Calculated properties

Calculations on WMo7 in P4/mmm with r²SCAN+SOC yield a density of states within about 0.4 eV of the Fermi level of 0.594 states/eV per atom.
Calculations on Hf substituting for Nb in Ta2NbMo5 in I4/mmm (1 in 4) with r²SCAN yield a density of states within about 0.4 eV of the Fermi level of 0.592 states/eV per atom.
Calculations on a neutral Ni antisite on the Cu site in NiAgCu₂ in P4/mmm (cell size N_atoms = 32) with r²SCAN yield a density of states within about 0.4 eV of the Fermi level of 0.725 states/eV per atom.
Calculations on Ta₁₁CdSe₂₄ in P31m with rev-vdW-DF2 yield a density of states within about 0.4 eV of the Fermi level of 0.636 states/eV per atom.
Calculations on a neutral Se vacancy defect (site 3 of 4) in Nb₂WReSe₈ in Pmm2 (cell size N_atoms = 24) with r²SCAN yield a density of states within about 0.4 eV of the Fermi level of 0.351 states/eV per atom, a spin polarisation near the Fermi level of -27.77 %, a net spin moment of the cell of 3.565 μB and a largest spin moment on one atom of 0.534 μB.
With r²SCAN+SOC, we obtain for a neutral Sn antisite on the Zr site (next to 3 C) in Zr₄Sn₂CN in P-3m1 (cell size N_atoms = 32) a density of states within about 0.4 eV of the Fermi level of 0.405 states/eV per atom.
With r²SCAN, we obtain for Sc₄AgGa₂Al in R-3m a density of states within about 0.4 eV of the Fermi level of 0.660 states/eV per atom.
With optPBE-vdW, we obtain for an Ag dopant on a Ti site in η-carbide-type Ti₃Cu₃O (1 out of 12) a density of states within about 0.4 eV of the Fermi level of 0.855 states/eV per atom.
Calculations on Zr₃Hf₂TiGe₂P in Amm2 with r²SCAN yield a density of states within about 0.4 eV of the Fermi level of 0.379 states/eV per atom and an energy of mixing from Zr3Ti3Ge2P and Zr3Hf3Ge2P in the P-62m structure of 6.762 meV/atom.
Calculations on a Pb dopant on an As site in a sheet of SnAsTe₃ (1 out of 7) with HSE (remark: doubtful: the cells may differ in a second way, such as a distortion that only some of them made, so their differences needn't come from the stated change) yield a density of states within about 0.4 eV of the Fermi level of 0.343 states/eV per atom.
With HSE, we obtain for Mo4InGeC2 in P-6m2 a density of states within about 0.4 eV of the Fermi level of 0.437 states/eV per atom.
With N12, we obtain for a Li dopant on an Ag site (next to 8 Ag and 4 Zn) in Ag₄Zn in C2/m (1 out of 28) a density of states within about 0.4 eV of the Fermi level of 0.267 states/eV per atom.
Calculations on an Au dopant on a Fe site (next to 8 Fe) in Fe₃Al (triiron aluminide) in Fm-3m (1 out of 24) with BEEF-vdW yield a density of states within about 0.4 eV of the Fermi level of 0.966 states/eV per atom, a spin polarisation near the Fermi level of -48.74 % and a largest spin moment on one atom of 2.429 μB.
With r²SCAN, we obtain for IrNiAg5 in Cm a density of states within about 0.4 eV of the Fermi level of 0.749 states/eV per atom.
With GGA-PBEsol, we obtain for a Sr dopant on a Mo site in Cr3Si-type trimolybdenum silicide (1 out of 24) a density of states within about 0.4 eV of the Fermi level of 0.506 states/eV per atom.
With HSE12s, we obtain for La₃Pt₂AuIn₃ in P-62m a density of states within about 0.4 eV of the Fermi level of 0.526 states/eV per atom.
With GGA-PBEsol, we obtain for TiTa₄Mo in P-1 a density of states within about 0.4 eV of the Fermi level of 1.159 states/eV per atom.
With r²SCAN, we obtain for an Ag dopant on a Pt site in CoPt₂Ni₉ in P4/mmm (1 out of 8) a density of states within about 0.4 eV of the Fermi level of 1.031 states/eV per atom, a spin polarisation near the Fermi level of -70.88 %, a net spin moment of the cell of 38.3 μB and a largest spin moment on one atom of 2.110 μB.
Calculations on Pd₃Ni₃Ag₂Sn₄ in P2/m with optB88-vdW yield a density of states within about 0.4 eV of the Fermi level of 0.388 states/eV per atom.
Calculations on Fe₃Pd₄Ni in I4/mmm with r²SCAN yield a density of states within about 0.4 eV of the Fermi level of 0.644 states/eV per atom, a spin polarisation near the Fermi level of -60.84 % and a largest spin moment on one atom of 3.376 μB.
With HSE, we obtain for a neutral Ti antisite on the Mo site (site 4 of 4) in TiNbMo₆ in Amm2 (cell size N_atoms = 32) a density of states within about 0.4 eV of the Fermi level of 0.578 states/eV per atom.
Calculations on a Sb dopant on a Se site (site 2 of 2) in 4Hb-tantalum diselenide in P6₃/mmc (1 out of 32) with rev-vdW-DF2 (remark: doubtful: the cells may differ in a second way, such as a distortion that only some of them made, so their differences needn't come from the stated change) yield a density of states within about 0.4 eV of the Fermi level of 0.574 states/eV per atom.
With HISS, we obtain for Ga substituting for Ge in La4Ge2As in I-42d (1 in 8) a density of states within about 0.4 eV of the Fermi level of 0.592 states/eV per atom.
Calculations on a Fe dopant on a Pd site in PdAl₂ in Fm-3m (1 out of 16) with optB88-vdW yield a density of states within about 0.4 eV of the Fermi level of 0.393 states/eV per atom.
Calculations on a neutral Ga vacancy defect in IrPdCuGa in F-43m (cell size N_atoms = 32) with r²SCAN+D3(BJ) yield a density of states within about 0.4 eV of the Fermi level of 0.591 states/eV per atom.
With r²SCAN+SOC, we obtain for a neutral Pd vacancy defect in Pt₂Pd in I4/mmm (cell size N_atoms = 27) a density of states within about 0.4 eV of the Fermi level of 1.343 states/eV per atom.
Calculations on Mn₄FeGe₃ in P-31m with AM05 yield a density of states within about 0.4 eV of the Fermi level of 0.687 states/eV per atom, a spin polarisation near the Fermi level of -37.27 % and a largest spin moment on one atom of 3.086 μB.
With r²SCAN+D3(BJ), we obtain for ordered ZrIn₀.₅Al₀.₅ in I-4m2 a density of states within about 0.4 eV of the Fermi level of 0.569 states/eV per atom.
With r²SCAN+SOC, we obtain for W substituting for Zr in HfZrCGe in P-6m2 (1 in 8) a density of states within about 0.4 eV of the Fermi level of 0.381 states/eV per atom.
With r²SCAN+D3(BJ), we obtain for ordered VSe₀.₇₅S₁.₂₅ in Cm a density of states within about 0.4 eV of the Fermi level of 0.572 states/eV per atom, a spin polarisation near the Fermi level of 72.22 % and a largest spin moment on one atom of 1.278 μB.
With HSE, we obtain for a Te dopant on a S site in Cu₂ZnAsS₄ in I-42m (1 out of 16) (remark: doubtful: the cells may differ in a second way, such as a distortion that only some of them made, so their differences needn't come from the stated change) a density of states within about 0.4 eV of the Fermi level of 0.205 states/eV per atom.
Calculations on a Pb dopant on a vanadium site (6-fold site) in V₃B₂ in P4/mbm (1 out of 18) with HSE yield a density of states within about 0.4 eV of the Fermi level of 0.266 states/eV per atom.